Compound  Method  Remark  Cahill minimum lattice thermal conductivity at 300 K [W/m·K]  Cahill minimum lattice thermal conductivity κ_min at high temperature [W/m·K]  Longitudinal wave velocity [km s⁻¹]  Transverse sound speed c_T [km s⁻¹]
amorphous silver-selenium-sulfur (11 at.% Ag, 60 at.% Se and 29 at.% S)  r2SCAN+rVV10  a learned potential made the glass; its conductivities tend to be high  0.29  0.30  2.36  1.21
amorphous Si-Al-B-O (cation ratio Si:Al:B = 52:28:20)  r2SCAN+rVV10  a learned potential made the glass  1.1  1.3  5.95  3.49